Task: estimate the r2SCANh result for In1 N2 Sc1 [R3̄m].
Answer: computed largest gap near EF 3.030 eV and computed occupied-unoccupied gap 3.030 eV

Task: estimate the DFT-PBEsol result for Pb3HgSeTe3 [Amm2].
Answer: a-axis lattice constant 4.532 Å, b-axis lattice constant 12.12 Å, lattice parameter c 9.267 Å, mass density 8.377 g/cc, average nearest-neighbor distance 2.900 Å and min. internuclear distance 2.889 Å

Task: estimate the DFT-HSE06 result for the (010) surface plane of Al3 Ga1 P1 Sb3 [Cm] (film thickness 6.3 Å) (remark: doubtful: the step to a band edge, which was taken from another method's bands, may not hold here).
Answer: computed Eg 0.5 eV

Experimentally, bulk Bi2 Ge1 Te4 (R-3m) has a band gap of 0.18 eV.
Q: What does DFT-PBE give for an ultrathin sheet of Bi2 Ge1 Te4 [R3m] (1L nanosheet)?
A: The computed Eg is 0.4 eV.

Q: What does DFT-PBE give for Al4 Ga1 P4 Sb1 [Cm]?
A: The mass density is 3.128 g/cc, the average nearest-neighbor distance is 2.411 Å, the a-axis lattice constant is 20.77 Å, the b-axis lattice constant is 3.992 Å, the lattice parameter c is 5.630 Å and the conventional unit cell angle β is 105.7 degrees.

Q: What does DFT-r2SCAN give for Pt1 S3 Se3 Sn2 [Cm]?
A: The electron band mass is 0.77 m_0.

Q: What does DFT-r2SCAN give for rock-salt NbC?
A: The density of states N(E) averaged over approximately EF ± 0.2 eV is 0.353 states/eV per atom and the avg. Fermi velocity vF is 8.472 10⁵ m/s.

Task: estimate the PET-OMat-S+D3(BJ) (machine-learned potential) result for CaSc2Te2Se2 [P2/m].
Answer: ΘD (elastic) 268.6 K